{"formula": "elpasolite Cs2LiLaCl6", "sg": "Fm-3m", "xc": "PET-MAD-S 1.6 (machine-learned potential)", "mean atomic volume [Å3/atom]": 30.7}